formula	functional	remark	segregation energy from its most stable site in bulk Rh (negative if bound) [eV]
grain boundary diffusion of Cl along the Σ5 (210)[001] symmetric tilt grain boundary in fcc Rh	DFT (PBEsol)	the same calculation in r2SCAN missed its lab check	-1.58